DFT results

* h-BN [P63/mmc], Be on B's site next to a vacancy of N, at the measured lattice, charge -1, spin 1/2, about C2v symmetry, nucleus: B with 3 N at 1.40 to 1.46 Å, 2.59 Å from the atom with the most spin, mean of 2 alike: DFT-HSE06 (remark: in a test radical the isotropic part was over 25% off the all-electron value) isotropic ¹¹B hyperfine coupling a 1.74 MHz, axial ¹¹B hyperfine coupling b (A∥ = a + 2b) 1.29 MHz